DFT results

Calculations on RuFeIrSi(110) (space group F-43m) (6.2 Å film) with r²SCAN+rVV10 (remark: doubtful: it includes the strain energy of another functional's geometry) yield a surface formation energy of 2.4 J/m^2. Calculations on Mg3Sc3Pd2Au(10-10) (space group P-62m) (18.7 Å film) with HSE12 (remark: doubtful: it includes the strain energy of another functional's geometry) yield a surface formation energy of 1.2 J/m^2. With PET-OMAD-S (machine-learned potential), we obtain for Zr3CAs(110) (space group Cmcm) (13.3 Å film) a surface formation energy of 2.2 J/m^2. Calculations on YGeBi(001) (space group Cmcm) (6.2 Å film) with HISS (remark: doubtful: it includes the strain energy of another functional's geometry) yield a surface formation energy of 0.9 J/m^2. With DFT (PBEsol), we obtain for the (001) surface of Mg3WN3 (space group Cmcm) (11.1 Å film) a surface formation energy of 1.1 J/m^2. With DFT (PBEsol), we obtain for the (100) surface of PdGa3 (space group Cmcm) (6.8 Å film) a surface formation energy of 1.0 J/m^2. Calculations on the (100) surface of Ti6RuFe (space group I4/mmm) (6.3 Å film) with DFT (r2SCAN) yield a surface formation energy of 2.1 J/m^2. Calculations on the (110) surface of ScZrZn2 (space group P4/mmm) (11.5 Å film) with HSEsol+SOC (remark: doubtful: it includes the strain energy of another functional's geometry) yield a surface formation energy of 1.7 J/m^2. Calculations on TiAl3N4(100) (space group I4/mmm) (10.3 Å film) with HSE03 (remark: doubtful: it includes the strain energy of another functional's geometry) yield a surface formation energy of 1.4 J/m^2. With MACE-MPA-0 (machine-learned potential), we obtain for Hf2C(11-20) (space group R-3m) (6.5 Å film) a surface formation energy of 2.3 J/m^2. With DFT-LDA, we obtain for the (110) surface of TiAu2Zn2 (space group Cmcm) (8.2 Å film) (remark: doubtful: it includes the strain energy of another functional's geometry) a surface formation energy of 1.6 J/m^2. With MACE-MPA-0 (machine-learned potential), we obtain for CaLaInGa(110) (space group F-43m) (5.3 Å film) a surface formation energy of 0.6 J/m^2. Calculations on MnHfF6(10-10) (space group R-3) (8.3 Å film) with PBEsol+U (remark: doubtful: it includes the strain energy of another functional's geometry) yield a surface formation energy of 0.7 J/m^2. Calculations on the (110) surface of Co4PtAl5 (space group P4/mmm) (5.9 Å film) with hybrid DFT (HSE06) (remark: doubtful: it includes the strain energy of another functional's geometry) yield a surface formation energy of 1.5 J/m^2. With PBEsol+D3(BJ), we obtain for Cs2CaCl2I2(100) (space group I4/mmm) (8.1 Å film) a surface formation energy of 0.4 J/m^2. Calculations on the (001) surface of SrMg2Ag (space group Cmcm) (12.6 Å film) with PET-OMAD-S (machine-learned potential) yield a surface formation energy of 0.7 J/m^2. With hybrid DFT (HSE06), we obtain for Ti5TaIn4(110) (space group P4/mmm) (8.3 Å film) (remark: doubtful: it includes the strain energy of another functional's geometry) a surface formation energy of 1.6 J/m^2. Calculations on CoNi2Cu(100) (space group I4/mmm) (3.5 Å film) with WC (remark: doubtful: it includes the strain energy of another functional's geometry) yield a surface formation energy of 2.4 J/m^2. Calculations on AuAlS2(101) (space group P42/m) (16.7 Å film) with PBEsol+D3(BJ) (remark: doubtful: it includes the strain energy of another functional's geometry) yield a surface formation energy of 0.6 J/m^2. With PET-MAD-S 1.6 (machine-learned potential), we obtain for ordered Si1.5Ge0.5C(100) (space group Pmn21) (7.8 Å film) a surface formation energy of 1.6 J/m^2. Calculations on CaCuAs(110) (space group I41md) (5.8 Å film) with DFT-LDA (remark: doubtful: it includes the strain energy of another functional's geometry) yield a surface formation energy of 1.1 J/m^2. Calculations on Co2Cu5(100) (space group Immm) (3.7 Å film) with DFT (PBEsol) yield a surface formation energy of 2.1 J/m^2. With hybrid DFT (HSE06), we obtain for Ca5LaN4(100) (space group C2/m) (15.2 Å film) (remark: doubtful: it includes the strain energy of another functional's geometry) a surface formation energy of 0.6 J/m^2. Calculations on HfV2WN2(110) (space group P4mm) (4.3 Å film) with MS1 (remark: doubtful: it includes the strain energy of another functional's geometry) yield a surface formation energy of 2.0 J/m^2. With r²SCAN+SOC, we obtain for VIr2Al8(001) (space group Immm) (5.5 Å film) a surface formation energy of 2.1 J/m^2. Calculations on Cs3F2Cl(10-10) (space group P-3m1) (15.2 Å film) with SevenNet-l3i5 (machine-learned potential) yield a surface formation energy of 0.3 J/m^2. With EAM (force field), we obtain for WCu4Al3(110) (space group P4/mmm) (3.9 Å film) a surface formation energy of 1.6 J/m^2. With DFT (r2SCAN), we obtain for FrCdI3(001) (space group C2/m) (18.2 Å film) a surface formation energy of 0.1 J/m^2. Calculations on YCu2Zn(100) (space group Pnma) (3.4 Å film) with DFT (r2SCAN) yield a surface formation energy of 1.4 J/m^2. With DFT-LDA, we obtain for TaPd3(100) (space group Pmmn) (11.3 Å film) (remark: doubtful: it includes the strain energy of another functional's geometry) a surface formation energy of 2.2 J/m^2. Calculations on LaY5As6(010) (space group C2/m) (12.3 Å film) with optB88-vdW (remark: doubtful: it includes the strain energy of another functional's geometry) yield a surface formation energy of 1.6 J/m^2. With BEEF-vdW, we obtain for MoRh2(001) (space group Pnma) (12.3 Å film) (remark: doubtful: it includes the strain energy of another functional's geometry) a surface formation energy of 2.8 J/m^2.